First-principles data

Mg4Sc3Ag (P4/mmm) was studied in GGA-PBEsol, where its frequency of the lowest Γ-point optical mode (negative values denote imaginary frequencies) equals 68.23 1/cm.

Within DFT-LDA, TaS2H (R3m) is found to have a frequency of the lowest Γ-point optical mode (negative values denote imaginary frequencies) of 265.3 1/cm.

Ti3Pt3Ge2Si (Imm2) was studied in MACE-MPA-0 (machine-learned potential), where its frequency of the lowest Γ-point optical mode (negative values denote imaginary frequencies) equals 93.13 1/cm.

Within r2SCAN meta-GGA, BaYCo4P4 (P4/mmm) is found to have a frequency of the lowest Γ-point optical mode (negative values denote imaginary frequencies) of 83.43 1/cm.

Within PET-OMAD-S (machine-learned potential), YScPd2Ga2 (P-3m1) is found to have a frequency of the lowest Γ-point optical mode (negative values denote imaginary frequencies) of 75.67 1/cm.

CsCo2P2 (I4/mmm) was studied in MACE-MPA-0 (machine-learned potential), where its frequency of the lowest Γ-point optical mode (negative values denote imaginary frequencies) equals 35.11 1/cm.

CdGaNO (Pca21) was studied in SevenNet-l3i5 (machine-learned potential), where its frequency of the lowest Γ-point optical mode (negative values denote imaginary frequencies) equals 71.58 1/cm.

Ta7Mo (I4/mmm) was studied in SevenNet-0 (machine-learned potential), where its frequency of the lowest Γ-point optical mode (negative values denote imaginary frequencies) equals 67.66 1/cm.

Within GGA-PBEsol, Ca6Mg2N (Fm-3m) is found to have a frequency of the lowest Γ-point optical mode (negative values denote imaginary frequencies) of 49.67 1/cm.

Cd3Zn2S2Se3 (R3m) was studied in GGA-PBEsol, where its frequency of the lowest Γ-point optical mode (negative values denote imaginary frequencies) equals 25.80 1/cm.

Within GGA-PBEsol, AgCuHgSiS4 (I-4) is found to have a frequency of the lowest Γ-point optical mode (negative values denote imaginary frequencies) of 32.79 1/cm.

Within MACE-MPA-0 (machine-learned potential), Sn5GeSe6 (C2/m) is found to have a frequency of the lowest Γ-point optical mode (negative values denote imaginary frequencies) of -52.04 1/cm.